Simulation summary

* rhombohedral Re3WS4Se4 (No. 160): MACE-MPA-0 (machine-learned potential) (remark: doubtful: it includes the strain energy of another functional's geometry) formation energy referenced to the R3m phases of WSSe and ReSSe -61.06 meV/atom
* monoclinic ReWS2Se2 (No. 6): DFT-LDA (remark: doubtful: it includes the strain energy of another functional's geometry) formation energy referenced to the R3m phases of WSSe and ReSSe -1.531 meV/atom